| formula | space group | system | theory | remark | calculated bandgap [eV] | measured |
|---|---|---|---|---|---|---|
| spinel ZnSc2O4 | - | - | HSEsol | - | 4.88 | - |
| TlPrS2 | R-3m | - | hybrid DFT (HSE06) | 4f levels left out | 2.26 | - |
| BiAlS3 | Ama2 | - | evGW0 | - | 3.15 | - |
| zinc-blende AlP | - | start: r²SCAN | GW (G0W0@r2SCAN) | - | 2.68 | band gap = 2.45 eV (300 K) |
| La3In5O12 | Ia-3d, #230 | - | HSE06+D3 | - | 3.81 | - |
| Cu2HfGa | Fm-3m, #225 | - | r2SCANh | - | 0.00 | - |
| CuAu-ordered In0.5Ga0.5Sb | - | - | hybrid DFT (HSE06) | - | 0.40 | In0.5Ga0.5Sb (alloy, F-43m): band gap = 0.34 eV |
| HfO2 | Pbcn, #60 | - | hybrid DFT (HSE06) | - | 6.42 | HfO2 (phase not stated): band gap = 5.6 eV |
| Li24PtNb7O32 | R3m, #160 | - | hybrid DFT (HSE06) | - | 1.33 | - |
| La5AgTe4 | Immm | - | hybrid DFT (HSE06) | - | 0.00 | - |
| CuIn2PS2 | I-4m2 | - | hybrid DFT (HSE06) | - | 0.99 | - |
| Ba4BiAu7F32 | P1, #1 | - | hybrid DFT (HSE06) | - | 4.16 | - |